Crystal; Symmetry; Case; Theory; Remark; Result; experiment
HfZr2N2H; P-3m1; -; r²SCAN+rVV10; the magnetic order is undecided; "largest atomic moment 0.04 μB; magnetisation 0.04 T; size of the spin polarisation at Fermi level 16 %"; -
Cu2CdSnTeSe3; Cm; -; HSE06+D3; -; "theoretical least direct gap 0.75 eV; theoretical band gap with spin-orbit coupling 0.65 eV; density 6.03 g/cm³; energy above competing phases 10 meV/atom"; -
ZrPd5Te; P4/mmm; -; r2SCAN; -; magnetic moment 0.00 μB/atom; -
Zr7NbN8; Fm-3m; neutral N vacancy, N-rich; r2SCAN; -; formation energy 3.21 eV; -
(11-1)-oriented CaMn2Bi2 surface; P2_1/m; -; band alignment (HSE06, as a correction to r²SCAN+rVV10); about 0.4 eV less on a face of like energy; "limiting barrier from GaAs by HSE06 -1.30 eV; barrier for holes from GaAs by HSE06 at the most stable face -1.30 eV"; -
rock-salt CaO; -; -; r2SCAN; -; "electron mass in the lightest direction 0.57 mₑ; electron mass in the heaviest direction 0.57 mₑ; electrons' distance to the next band at their edge 4.64 eV; electrons' least distance to the next band, among the states near their edge 4.41 eV; distance from the electrons' edge to the other spin's 0.00 eV; hole mass in the lightest direction 1.41 mₑ"; CaO (phase not stated): electron mass 0.5 m_e (700 K, Hall mobility)
(0001)-oriented NdMgHg surface; P-62m; -; r2SCAN; -; surface energy 0.98 J/m2; -
(10-12)-oriented Zr4GaN2 surface; P6_3/mmc; -; PBEsol; -; surface energy 2.01 J/m2; -